compound	case	method	remark	result
a-InGaZnO (In:Ga:Zn = 3:1:1)	O atom (neighbours In at 2.06 Å (which has 5 O), In at 2.12 Å (6 O), In at 2.17 Å (7 O)), undefected host, quenched structure no. 7, broadening width 1 eV, energies corrected to reproduce the experimental peak in ZnO	r²SCAN with a full core hole	not checked against measurements; a learned potential made the glass	O K-edge XAS peak cross-section (1st of 2 peaks) 1.21 Mb; oxygen K-edge photoabsorption cross section at peak 2 of 2 0.70 Mb
monoclinic hafnium dioxide	Pd incorporated on the Hf sublattice, charge -1, spin 1/2, about C1 symmetry, nucleus: O with 3 Hf at 2.14 to 2.29 Å and 1 Pd at 2.19 Å, 2.19 Å from the atom with the most spin	r²SCAN on HSE06 geometries	-	electric quadrupole interaction constant eQV_zz/h of O-17 -3.26 MHz; site spin magnetisation (Voronoi-cell integration) 0.009 electrons
c-boron monophosphide	Ce incorporated on the B sublattice	HSE06	-	d_NN(Ce–P) at q = 0 2.51 angstrom; Ce dopant offset from the lattice site at q = 0 0.85 angstrom
gaseous SnCl3(OiPr)	name: trichloro(isopropoxo)tin	G0W0@ωB97X-D3(BJ)//ωB97X-D3(BJ)	not checked against measurements	electron binding energy of occupied level 8, numbered downward from the highest with degenerate levels taken together 14.1 eV; electron binding energy of occupied level 9, numbered downward from the highest with degenerate levels taken together 14.2 eV; electron binding energy of occupied level 10, numbered downward from the highest with degenerate levels taken together 15.3 eV; electron binding energy of occupied level 11, numbered downward from the highest with degenerate levels taken together 15.8 eV; electron binding energy of occupied level 12, numbered downward from the highest with degenerate levels taken together 16.3 eV; electron binding energy of occupied level 13, numbered downward from the highest with degenerate levels taken together 17.7 eV